Computed values

With Boltzmann equation in r2SCAN+rVV10, we obtain for zinc-blende magnesium telluride (temperature: 300) an average κ_lat (r2SCAN+vdW, 300 K) of 15.3 W m⁻¹ K⁻¹, a lowest directional κL at 300 K (r2SCAN, phonon BTE) of 15.29 W m⁻¹ K⁻¹, a r2SCAN Boltzmann-transport lattice thermal conductivity anisotropy (highest/lowest direction) at 300 K of 1.00, a mean ratio of phonon line width to phonon frequency at 300 K (DFT-BTE, r2SCAN) of 0.83 % and a wave-like tunneling fraction of the lattice thermal conductivity at 300 K from the Boltzmann transport equation with r2SCAN of 0.72 %.

With Boltzmann equation in r2SCAN+rVV10, we obtain for LiHg2GaSe4 in I-42m (temperature: 300) an average κ_lat (r2SCAN+vdW, 300 K) of 0.59 W m⁻¹ K⁻¹, a lowest directional κL at 300 K (r2SCAN, phonon BTE) of 0.49 W m⁻¹ K⁻¹, a r2SCAN Boltzmann-transport lattice thermal conductivity anisotropy (highest/lowest direction) at 300 K of 1.30, a mean ratio of phonon line width to phonon frequency at 300 K (DFT-BTE, r2SCAN) of 6.92 % and a wave-like tunneling fraction of the lattice thermal conductivity at 300 K from the Boltzmann transport equation with r2SCAN of 18.21 %.